beta-hafnium molybdate, -1% equibiaxial strain in (001) by DD-r2SCANH+SOC => computed smallest direct gap 5.404 eV
La6SnSiC2 (Fm-3m) by PET-MAD-S 1.6 (machine-learned potential) => shear modulus (Hill average) 42.85 GPa, Young's modulus (Hill average) 106.3 GPa, elastic constant C11 135.9 GPa, elastic constant C12 34.26 GPa, elastic constant C44 38.23 GPa, highest zone-centre vibration of the computed cell 430.1 cm⁻¹